[DFT (r2SCAN)] SrN2 (space group I4/mmm): vibrational free energy (50 K) = 65 meV/atom, vibrational free energy (100 K) = 63 meV/atom, vibrational free energy (200 K) = 50 meV/atom, vibrational free energy (298 K) = 29 meV/atom, vibrational free energy (600 K) = -74 meV/atom, vibrational free energy (1000 K) = -265 meV/atom
[r2SCAN+U] ferric fluoride (FeF3) (space group Fd-3m): vibrational free energy (50 K) = 55 meV/atom, vibrational free energy (100 K) = 53 meV/atom, vibrational free energy (200 K) = 41 meV/atom, vibrational free energy (298 K) = 22 meV/atom, vibrational free energy (600 K) = -77 meV/atom, vibrational free energy (1000 K) = -264 meV/atom
[r2SCAN+rVV10] Na2TcBr6 (space group P21/c): vibrational free energy (50 K) = 21 meV/atom, vibrational free energy (100 K) = 14 meV/atom, vibrational free energy (200 K) = -14 meV/atom, vibrational free energy (298 K) = -53 meV/atom, vibrational free energy (600 K) = -218 meV/atom, vibrational free energy (1000 K) = -496 meV/atom
[r2SCAN+U] NaNi(SO4)F (space group C2/c): vibrational free energy (50 K) = 80 meV/atom, vibrational free energy (100 K) = 78 meV/atom, vibrational free energy (200 K) = 68 meV/atom, vibrational free energy (298 K) = 51 meV/atom, vibrational free energy (600 K) = -35 meV/atom, vibrational free energy (1000 K) = -201 meV/atom
[r2SCAN+U] gadolinium orthochromite (GdCrO3) (space group Pnma): vibrational free energy (50 K) = 66 meV/atom, vibrational free energy (100 K) = 65 meV/atom, vibrational free energy (200 K) = 56 meV/atom, vibrational free energy (298 K) = 40 meV/atom, vibrational free energy (600 K) = -44 meV/atom, vibrational free energy (1000 K) = -211 meV/atom
[r2SCAN+rVV10] tantalum(IV) selenide (TaSe2) (space group R-3m): vibrational free energy (50 K) = 28 meV/atom, vibrational free energy (100 K) = 24 meV/atom, vibrational free energy (200 K) = 3 meV/atom, vibrational free energy (298 K) = -28 meV/atom, vibrational free energy (600 K) = -168 meV/atom, vibrational free energy (1000 K) = -413 meV/atom
[DFT (r2SCAN)] Ba7Rh(BO3)6 (space group R-3): vibrational free energy (50 K) = 82 meV/atom, vibrational free energy (100 K) = 80 meV/atom, vibrational free energy (200 K) = 68 meV/atom, vibrational free energy (298 K) = 49 meV/atom, vibrational free energy (600 K) = -41 meV/atom, vibrational free energy (1000 K) = -214 meV/atom
[DFT (r2SCAN)] delafossite AgScO2 (space group R-3m): vibrational free energy (50 K) = 58 meV/atom, vibrational free energy (100 K) = 55 meV/atom, vibrational free energy (200 K) = 43 meV/atom, vibrational free energy (298 K) = 23 meV/atom, vibrational free energy (600 K) = -76 meV/atom, vibrational free energy (1000 K) = -265 meV/atom